{"formula": "monoclinic HfO2", "sg": "P21/c", "case": "Ir on Hf's site, charge -2, spin 1/2, about C1 symmetry, nucleus: Ir with 4 O at 1.93 to 2.08 Å and 1 Hf at 2.85 Å, part of the defect and with the most spin", "xc": "hybrid DFT (HSE06)", "remark": "transition-metal guests' couplings missed their lab check; this charge is never the stable one; much of the isotropic part may be the PAW potential's error; the PAW potential made test molecules' isotropic parts too large; the orbital term is left out, and may be large; the isotropic part lacks core polarization; in a test radical the isotropic part was over 25% off the all-electron value", "isotropic ¹⁹³Ir hyperfine coupling a [MHz]": -38.8}